Computed values

Si5C3 (I-42m, tetragonal) by WC → computed gap between filled and empty levels 0.142 eV
Nb2Mo16C9 (Cm, monoclinic), distant pair by r²SCAN → lattice constant a 10.95 Å, lattice constant b 9.056 Å, lattice constant c 7.058 Å, shortest distance between the two Nb atoms 4.771 Å
ScSe (Cmcm, orthorhombic) by GGA-PBEsol → density of states within about 0.4 eV of the Fermi level 0.476 states/eV per atom
Hf3Ti2W3C4 (P3m1, trigonal), neutral point defect V_W (site 3 of 3), supercell size: 48 atoms, reference: pure elements by HSE06 (remark: doubtful: it includes the strain energy of another functional's geometry) → defect formation energy 1.96 eV
Cu2ZnGaTe4 (I-42m, tetragonal), neutral point defect Cu_Zn, supercell size: 32 atoms, reference: pure elements by GGA-PBEsol → defect formation energy 0.76 eV
InGa2N2As (Imm2, orthorhombic), (010) slab, d_slab = 7.3 Å by r2SCAN+rVV10 → work function 3.77 eV
ScAuSi (P-6m2, hexagonal), neutral point defect Au_Sc (site 2 of 2), supercell of 24 atoms by GGA-PBEsol (remark: doubtful: the average over energy may be far from the value at the Fermi level itself, and can even change the other way) → density of states within about 0.4 eV of the Fermi level 0.312 states/eV per atom
Mg4HfSnO8 (F-43m, cubic), neutral point defect Hf_Mg, supercell of 28 atoms by HSE06 → computed widest gap near the Fermi level 2.847 eV, computed gap between filled and empty levels 1.182 eV
Y3TaPt12 (P4/mmm, tetragonal), neutral point defect Pt_Y (site 2 of 2), supercell of 32 atoms by r2SCAN+SOC → density of states within about 0.4 eV of the Fermi level 0.607 states/eV per atom
Ga7PAs6 (R3m), neutral Ga-on-As antisite (site 6 of 6), 42-atom cell, from the pure elements by GGA-PBEsol (remark: doubtful) → defect formation energy 1.95 eV
AcSbOSe2 (P4/nmm, tetragonal) by LDA → energy of formation -1.76 eV/atom
rock-salt InSe (Fm-3m, cubic), point defect Na_In, 1 in every 16 substituted by r²SCAN → substitution energy -1.71 eV
Ba2SrV2O8 (R-3m, rhombohedral), neutral point defect v_V, supercell of 26 atoms by GGA-PBEsol (remark: doubtful: the cell's symmetry or starting geometry may have kept it from a lower structure) → computed widest gap near the Fermi level 0.572 eV, computed gap between filled and empty levels 0.048 eV
CdZn3S2Se2 (P-4m2, tetragonal), point defect N_S, 1 in every 8 substituted by r²SCAN → substitution energy 3.64 eV
Na2CdSTe (P3m1, trigonal) by r²SCAN → energy of formation -1.02 eV/atom
Nb4Pt (C2/m, monoclinic), (100) slab, d_slab = 6.6 Å by SOGGA → density of states within about 0.2 eV of the Fermi level 1.488 states/eV per atom
MoPt2Si3 (Pmc2_1, orthorhombic), neutral point defect Mo_i, supercell of 24 atoms by GGA-PBEsol → density of states within about 0.4 eV of the Fermi level 0.306 states/eV per atom
GdNi7O12 (Im-3, cubic), point defect Zn_Ni (6-fold site), 1 in every 14 substituted by BEEF-vdW → density of states within about 0.4 eV of the Fermi level 0.520 states/eV per atom, spin polarisation near the Fermi level -25.56 %, net spin moment of the cell 21.65 μB, largest spin moment on one atom 6.752 μB
GaAsS3Se (P1, triclinic), neutral point defect V_As, supercell of 36 atoms by GGA-PBEsol → net spin moment of the cell 1 μB, largest spin moment on one atom 0.140 μB
D022 VPt3 (I4/mmm, tetragonal), point defect Cu_V, 1 in every 8 substituted by r²SCAN (remark: doubtful) → substitution energy 1.74 eV
ordered InAs0.6Sb0.4 (C2/m, monoclinic), neutral point defect As_In (site 1 of 3), supercell of 30 atoms by r²SCAN → mean outward shift of the defect site's first shell of neighbours -0.072 Å, largest shift of a host atom 0.287 Å
Ga2AlP2Sb (Cm, monoclinic), (010) slab, d_slab = 8.0 Å by HSE06 → ionization energy 5.62 eV
PdAuAg4 (C2/m) by v2-sregTM → density of states within about 0.2 eV of the Fermi level 0.269 states/eV per atom
Mg6Pt5Ag (P2/m, monoclinic), (001) slab, d_slab = 20.5 Å by HSE06 → work function 4.28 eV